Calculated properties

1. the aqueous cleavage of the Nb-O bond of NbO(OH)2-ONbO(OH)2 (a cluster model of Nb2O5) by OH⁻, 3 further explicit waters, etchant at 1 mol/L, hydrolysis: PBE0-D3(BJ)/SMD//B3LYP-D4 (remark: this method missed its lab check; the change with temperature is unreliable; rough, as its top isn't a saddle; the metal has fewer neighbors than in many solids, so may react far more easily than its film; the metal may hold too few waters; ωB97M-V's barriers on metals are below measured ones; forms with a further bridge, which can be much lower, were left out) log10 of the Eyring rate per bond in s⁻¹ (80 °C, 1 mol/L of etchant) 8.2
2. oxidation of the Si-C bond in Si(OSiH3)2(OH)-CH3 (a low-k organosilicate cluster model) by peroxyacetic acid in aqueous solution, 3 further explicit waters, etchant at 1 mol/L, multistep oxidation: ωB97M-V/C-PCM//B3LYP-D4 (remark: this method missed its lab check; the change with temperature is unreliable; probably too high, as this functional overestimates saddles with a long O-O bond) log10 of the Eyring rate per bond in s⁻¹ (80 °C, 1 mol/L of etchant) -13.7